Computed values

crystal & case & theory & remark & transition level above valence band of Si0.75Ge0.25 (0/-1) [eV] & transition level above valence band of Si0.75Ge0.25 (0/-2) [eV] & transition level above valence band of Si0.75Ge0.25 (-1/-2) [eV] \\
\hline
Si vacancy near the SiO2/Si0.75Ge0.25(001) interface (Si0.75Ge0.25 strained to Si) & 2.0 Å into the Si0.75Ge0.25 from interface 2, site bonded to 4 Si & TASK & one site in one model; one charge is only metastable; the defect moves or rebonds away from this site; includes a wider rearrangement of the stack; not converged with the cell's size; the same calculation in HSE06 missed its lab check & 0.91 & 0.98 & 1.05 \\